Calculated properties

Calculations on a two-dimensional crystal of GeSb2Se4 with DFT-PBEsol yield a mean nearest-neighbor separation of 2.756 Å, a vertical height h between the lowest and highest atoms of 10.29 Å, a cell length a of 3.949 Å and an average Se-site bond length (first coordination sphere) of 2.861 Å.
With optB86b-vdW, we obtain for a sheet of Mo2SeTe3 an average DOS within approximately ±0.2 eV of the Fermi level of 0.327 states/eV per atom.